Computed values

Cu2B2S3Se (space group P1) by vdW-DF3-opt2 (remark: doubtful: it includes the strain energy of another functional's geometry) → energy per atom referenced to the C2-ordered phase with 50% unlike pairs 3.265 meV atom⁻¹